{"formula": "CrCuAl(100) surface", "sg": "P4/nmm, tetragonal", "case": "8.8 Å film", "xc": "r2SCAN+rVV10", "work function φ [eV]": 4.10}